Simulation summary

Rb2MgGeTe4 (I-42m) by TM → E_f -0.76 eV atom⁻¹
AuSnBi (P3m1) by DFT-HSE06 → E_f 0.00 eV atom⁻¹